Calculated properties

| compound | symmetry | system | theory | remark | result |
|---|---|---|---|---|---|
| gas-phase dissociation Ta(NEt2)3⁺ → Ta(NEt2)2 + NEt2⁺ (rearranged) | - | - | ωB97M-V//ωB97X-D3(BJ) | not checked against measurements | dissociation energy at 0 K 4.01 eV |
| Cu1 In1 Pt2 | P4/mmm | - | r2SCAN | not checked against measurements | electron-phonon coupling constant λ 0.160; transport electron-phonon coupling constant λ_tr (along a) 0.168; transport electron-phonon coupling constant λ_tr (along c) 0.183; logarithmic average phonon energy ω_log 11.0 meV |
| a-MoO₃ with 4.1 OH/nm² (Mo native oxide model) | - | reaction O-H* + hexyne → O-(hexyne·H)* (hexyne = 3-hexyne), simulation cell cross-section 1.46 nm² | r²SCAN+rVV10 | one patch of a glass that a learned potential made | H-C distance at the transition state (a bond that the reaction forms) 1.10 Å; C-O distance at the transition state (a bond that the reaction forms) 2.24 Å; O-H distance at the transition state (a bond that the reaction breaks) 1.97 Å; lower bound on the transition state's imaginary frequency 133 cm-1; zero-point correction to the transition-state energy (relative to the separated reactants) 0.01 eV |
| asymmetric Σ33 CSL boundary in bcc Mo with interstitial O, planes (-2 -13 5)/(-3 -3 2), misorientation 33.6° | - | position 76 in the MLIP stability order of 90 sites (most stable = 1), coverage of 0.72 solute atoms per nm² | PBEsol + Landauer transport | the same calculation in r2SCAN missed its lab check on pure metals' clean boundaries | specific resistance added to the clean boundary's 0.077 fΩ m²; specific resistance 0.890 fΩ m²; mean electron reflection probability (incident from the (-2 -13 5) grain) 53.1 %; mean electron reflection probability (incident from the (-3 -3 2) grain) 52.3 %; Landauer conductance per area 0.5929 ×10¹⁵ S/m² |
| reaction Ru(acac)2(CO)2* → Ru(CH3C(O)CHC(CH2)O)(acac)(CO)2* + H* on Ru(0001) precovered with 7.5 H per nm² | - | 1.59 nm² cell, acac: acetylacetonate | rev-vdW-DF2 | this method missed its lab check on clean surfaces' barriers; any barrier to entering the layer is left out | energy of the transition state relative to the gas-phase reactant -2.43 eV |
| amorphous In-Ga-Zn oxide (In:Ga:Zn = 3:2:1) | - | In atom (bonded to 6 O; 2.67 Å from the defect) at interstitial H (charge -1; as a hydroxyl; nearest metals Zn at 2.5 Å, Ga at 2.5 Å, In at 2.7 Å, In at 2.8 Å and Ga at 3.0 Å) | LAK on r²SCAN geometries | such values missed their lab check, which had only other elements; a learned potential made the glass; metals trap two of the electrons, and in HSE06 such forms are almost never as stable as charge +1 | quadrupole coupling C_Q of ¹¹⁵In 131 MHz |
| anatase TiO2 with 1 Y for Ti and 1 Ta for Ti in 8 formula units | - | lowest arrangement found, stress-free, space group P1 | PBEsol | not checked against measurements | lowest zone-center optical phonon (24-atom cell, no LO-TO splitting) 48 cm-1; highest zone-center optical phonon (24-atom cell, no LO-TO splitting) 905 cm-1 |
| surface reaction CH₃N(C)CH₂_ads → CH₃N(C)CH_ads + H_ads on single-crystal W(110) | - | - | r²SCAN+rVV10//rev-vdW-DF2 | the same calculation in rev-vdW-DF2 missed its lab check | activation barrier from the adsorbed reactant 0.37 eV |